Formula; Symmetry; Case; Functional; Remark; Defect formation energy [eV]
Ba2Mg17; R-3m; neutral Ba vacancy, 38-atom cell, Ba-rich; GGA-PBEsol; -; 2.80
I₆KPb₂Rb; #146; neutral K interstitial, vs. pure elements, 30 atoms/cell; rMS-RPBEl; doubtful: it includes the strain energy of another functional's geometry; -0.36
Ru₄Ti₅Zn; #123; neutral Ru vacancy (site 2 of 2), vs. pure elements, 40 atoms/cell; HSE06 hybrid DFT; doubtful: it includes the strain energy of another functional's geometry; 3.72
Al₂CMn₂Y; #123; neutral Al vacancy, vs. pure elements, 24 atoms/cell; GGA-PBEsol; -; 2.34
Ag₉Ga₂Sn; #123; neutral Ag vacancy (site 4 of 4), vs. pure elements, 24 atoms/cell; OFR2; doubtful: it includes the strain energy of another functional's geometry; 0.55
Al₆CuTa; #123; neutral Al vacancy (next to 8 Al, 2 Cu and 2 Ta), vs. pure elements, 32 atoms/cell; r2SCAN meta-GGA; -; 0.57
Ba₂O₆PbRu; #87; neutral O vacancy (6-fold site), vs. pure elements, 30 atoms/cell; MACE-MPA-0 (machine-learned potential); -; 2.25
CoRh₇; #225; neutral Co antisite on the Rh site (next to 2 Co and 10 Rh), 32-atom host supercell, Rh-rich regime; r2SCAN meta-GGA; not the ground state; 0.18